DFT results

## Chevrel phase InMo6Se8 [R-3], r2SCAN structure
r2SCAN + Boltzmann transport with a constant mean free path results
remark: not checked against measurements
transverse orbital magnetoresistance Δρ/ρ (averaged over three axes, with field times mean free path at 100 T nm): 2.2 %
transverse orbital magnetoresistance Δρ/ρ (averaged over three axes, with field times mean free path at 1000 T nm): 58 %
longitudinal orbital magnetoresistance Δρ/ρ (averaged over three axes, with field times mean free path at 100 T nm): 1.4 %
longitudinal orbital magnetoresistance Δρ/ρ (averaged over three axes, with field times mean free path at 1000 T nm): 37 %

## YNiSi [Pnma], r2SCAN structure, axes b < a < c
r2SCAN + Boltzmann transport with a constant mean free path results
remark: not checked against measurements
transverse orbital magnetoresistance Δρ/ρ (averaged over three axes, with field times mean free path at 100 T nm): 2.3 %
transverse orbital magnetoresistance Δρ/ρ (averaged over three axes, with field times mean free path at 1000 T nm): 49 %
longitudinal orbital magnetoresistance Δρ/ρ (averaged over three axes, with field times mean free path at 100 T nm): 1.3 %
longitudinal orbital magnetoresistance Δρ/ρ (averaged over three axes, with field times mean free path at 1000 T nm): 23 %

## cubic PdAsSe [P2<sub>1</sub>3, cubic], r2SCAN structure
LAK + Boltzmann transport with a constant mean free path results
remark: not checked against measurements
transverse orbital magnetoresistance Δρ/ρ (averaged over three axes, with field times mean free path at 100 T nm): 1.7 %
transverse orbital magnetoresistance Δρ/ρ (averaged over three axes, with field times mean free path at 1000 T nm): 47 %
longitudinal orbital magnetoresistance Δρ/ρ (averaged over three axes, with field times mean free path at 100 T nm): 0.62 %
longitudinal orbital magnetoresistance Δρ/ρ (averaged over three axes, with field times mean free path at 1000 T nm): 15 %

## monoclinic Mo<sub>6</sub>AgTe<sub>6</sub> [C2/m, monoclinic], r2SCAN structure, axes b < c < a
r2SCAN + spin-orbit coupling + Boltzmann transport with a constant mean free path results
remark: not checked against measurements; without dispersion, so weakly bound layers or chains may lie too far apart
transverse orbital magnetoresistance Δρ/ρ (averaged over three axes, with field times mean free path at 100 T nm): 0.52 %
transverse orbital magnetoresistance Δρ/ρ (averaged over three axes, with field times mean free path at 1000 T nm): 25 %
longitudinal orbital magnetoresistance Δρ/ρ (averaged over three axes, with field times mean free path at 100 T nm): 0.28 %
longitudinal orbital magnetoresistance Δρ/ρ (averaged over three axes, with field times mean free path at 1000 T nm): 11 %

## La2C2Cl [C2/c], r2SCAN structure, axes b < c < a
r2SCAN + spin-orbit coupling + Boltzmann transport with a constant mean free path results
remark: not checked against measurements
transverse orbital magnetoresistance Δρ/ρ (averaged over three axes, with field times mean free path at 100 T nm): 1.4 %
transverse orbital magnetoresistance Δρ/ρ (averaged over three axes, with field times mean free path at 1000 T nm): 39 %
longitudinal orbital magnetoresistance Δρ/ρ (averaged over three axes, with field times mean free path at 100 T nm): 1.4 %
longitudinal orbital magnetoresistance Δρ/ρ (averaged over three axes, with field times mean free path at 1000 T nm): 33 %

## L21 SnNi<sub>2</sub>Sc, r2SCAN structure
PBEsol + Boltzmann transport with a constant mean free path results
remark: not checked against measurements
transverse orbital magnetoresistance Δρ/ρ (averaged over three axes, with field times mean free path at 100 T nm): 1.5 %
transverse orbital magnetoresistance Δρ/ρ (averaged over three axes, with field times mean free path at 1000 T nm): 37 %
longitudinal orbital magnetoresistance Δρ/ρ (averaged over three axes, with field times mean free path at 100 T nm): 0.81 %
longitudinal orbital magnetoresistance Δρ/ρ (averaged over three axes, with field times mean free path at 1000 T nm): 16 %

## NP-SnPtLa, r2SCAN structure, axes b < a < c
r2SCAN + spin-orbit coupling + Boltzmann transport with a constant mean free path results
remark: not checked against measurements
transverse orbital magnetoresistance Δρ/ρ (averaged over three axes, with field times mean free path at 100 T nm): 3.2 %
transverse orbital magnetoresistance Δρ/ρ (averaged over three axes, with field times mean free path at 1000 T nm): 76 %
longitudinal orbital magnetoresistance Δρ/ρ (averaged over three axes, with field times mean free path at 100 T nm): 0.98 %
longitudinal orbital magnetoresistance Δρ/ρ (averaged over three axes, with field times mean free path at 1000 T nm): 14 %

## cubic AlPdLi<sub>2</sub> [F-43m, cubic], r2SCAN structure
LAK + Boltzmann transport with a constant mean free path results
remark: not checked against measurements
transverse orbital magnetoresistance Δρ/ρ (averaged over three axes, with field times mean free path at 100 T nm): 0.45 %
transverse orbital magnetoresistance Δρ/ρ (averaged over three axes, with field times mean free path at 1000 T nm): 18 %
longitudinal orbital magnetoresistance Δρ/ρ (averaged over three axes, with field times mean free path at 100 T nm): 0.17 %
longitudinal orbital magnetoresistance Δρ/ρ (averaged over three axes, with field times mean free path at 1000 T nm): 6.0 %

## Pd2PbBi [Cmc21], r2SCAN structure, axes b < a < c
PBEsol + Boltzmann transport with a constant mean free path results
remark: not checked against measurements
transverse orbital magnetoresistance Δρ/ρ (averaged over three axes, with field times mean free path at 100 T nm): 3.6 %
transverse orbital magnetoresistance Δρ/ρ (averaged over three axes, with field times mean free path at 1000 T nm): 64 %
longitudinal orbital magnetoresistance Δρ/ρ (averaged over three axes, with field times mean free path at 100 T nm): 1.6 %
longitudinal orbital magnetoresistance Δρ/ρ (averaged over three axes, with field times mean free path at 1000 T nm): 25 %

## hexagonal BiCuBa [P6<sub>3</sub>/mmc, hexagonal], r2SCAN structure
r2SCAN + spin-orbit coupling + Boltzmann transport with a constant mean free path results
remark: not checked against measurements; without dispersion, so weakly bound layers or chains may lie too far apart; its Fermi surface is small, so slight doping could change this greatly; it has a gap, or nearly one, in some functional, so may be no metal
transverse orbital magnetoresistance Δρ/ρ (averaged over three axes, with field times mean free path at 100 T nm): 2.8 %
transverse orbital magnetoresistance Δρ/ρ (averaged over three axes, with field times mean free path at 1000 T nm): 180 %
longitudinal orbital magnetoresistance Δρ/ρ (averaged over three axes, with field times mean free path at 100 T nm): 0.10 %
longitudinal orbital magnetoresistance Δρ/ρ (averaged over three axes, with field times mean free path at 1000 T nm): 1.7 %

## L12 SnNi<sub>3</sub> [Pm-3m, cubic], r2SCAN structure
r2SCAN + spin-orbit coupling + Boltzmann transport with a constant mean free path results
remark: not checked against measurements
transverse orbital magnetoresistance Δρ/ρ (averaged over three axes, with field times mean free path at 100 T nm): 1.2 %
transverse orbital magnetoresistance Δρ/ρ (averaged over three axes, with field times mean free path at 1000 T nm): 45 %
longitudinal orbital magnetoresistance Δρ/ρ (averaged over three axes, with field times mean free path at 100 T nm): 0.49 %
longitudinal orbital magnetoresistance Δρ/ρ (averaged over three axes, with field times mean free path at 1000 T nm): 9.6 %

## hexagonal Pd<sub>5</sub>Ba [P6/mmm, hexagonal], r2SCAN structure
r2SCAN + spin-orbit coupling + Boltzmann transport with a constant mean free path results
remark: not checked against measurements
transverse orbital magnetoresistance Δρ/ρ (averaged over three axes, with field times mean free path at 100 T nm): 1.9 %
transverse orbital magnetoresistance Δρ/ρ (averaged over three axes, with field times mean free path at 1000 T nm): 42 %
longitudinal orbital magnetoresistance Δρ/ρ (averaged over three axes, with field times mean free path at 100 T nm): 0.89 %
longitudinal orbital magnetoresistance Δρ/ρ (averaged over three axes, with field times mean free path at 1000 T nm): 15 %